Calculated properties

crystal	symmetry	case	functional	result
CeFeSi2	P21/m	no spin	r2SCAN	density ρ 6.28 g/cm³; cohesion energy 5.07 eV atom⁻¹; electronic density of states at the Fermi level N(EF) 0.601 per eV per atom
ordered Ba₀.₅Ca₀.₅Nb₂O₄	P2/c	no spin	r2SCAN	density ρ 5.97 g/cm³; cohesion energy 6.63 eV atom⁻¹